When V_Zn + H near the interface of an amorphous Al2O3 film on amorphous InGaZn4O7 (a-InGaZn4O7 side of interface 1, d = 2.4 Å) is calculated with HSE06 (remark: one site in one model; includes a wider rearrangement of the stack; not checked against measurements), the H binding energy relative to interstitial H 6.9 Å into a-InGaZn4O7, positive if bound, EF at the VBM of a-InGaZn4O7 is 1.19 eV, the E_bind (> 0 if bound) relative to interstitial H 6.9 Å into amorphous InGaZn4O7, EF at mid-gap (a-InGaZn4O7) is 0.38 eV and the binding energy (positive if bound) relative to interstitial H 6.9 Å into the amorphous InGaZn4O7, Fermi level at the CBM of amorphous InGaZn4O7 is 0.38 eV.